When the reaction Rh(acac)3* → Rh(acac)2* + acac* on Rh(111) precovered with 3.8 NH per nm² (1.57 nm² cell, acac: acetylacetonate) is calculated with RPBE//rev-vdW-DF2 (remark: only an estimate, as no saddle converged; the reactant is unbound in this method, so this means little), the transition-state energy relative to the adsorbed reactant is 0.96 eV.

When self-trapped holes (a peroxide at charge +2) in amorphous Ga-Zn oxide (Ga:Zn = 5:1) (on atoms within a few Å of an O site at the top of the valence band, originally bonded to Ga at 1.81 Å, Zn at 1.88 Å, Zn at 1.96 Å) is calculated with HISS (remark: a learned potential made the glass; not checked against measurements, and a related check on crystals missed; a single hole may be bound too weakly; one site in one model), the (2+/1+) CTL below the CBM is 3.48 eV, the (1+/0) CTL below the CBM is 3.07 eV, the (2+/1+) CTL above the VBM is 0.84 eV and the (1+/0) CTL above the VBM is 1.25 eV.

When the reaction AlH2(iPr-amd)* → AlH2* + iPr-amd* on Al/Ni-terminated NiAl(110) (iPr-amd: N,N'-diisopropylacetamidinate) is calculated with harmonic transition-state theory on rev-vdW-DF2 (remark: this method missed its lab check on barriers; a much lower path may exist; further bonds break past the saddle), the log10 k_f(200 °C) in s⁻¹ is -17.3, the log10 k_f(300 °C) in s⁻¹ is -12.1, the log10 k_f(400 °C) in s⁻¹ is -8.4, the log10 of the reverse rate constant in s⁻¹ at 300 °C, per site at unit coverages is -3.9 and the log10 of the reaction probability per gas-surface collision at 300 °C is -10.8.

We ran r2SCAN+rVV10 on the reaction Hacac → C5H7O2* + H* (by C-H scission; Hacac = acetylacetone (enol)) on amorphous RuO2 film on Ru(0001) bearing 3.8 OH/nm² (model of the native oxide on Ru) (A = 1.57 nm² per cell) (remark: this method missed its lab check on barriers; a structure isn't fully relaxed; its electronic state is in doubt; one patch of a glass that a learned potential made; the path was followed in a higher electronic state) and found that its reaction barrier from the adsorbed state is 1.09 eV and its saddle-point energy relative to the isolated reactants is -0.33 eV.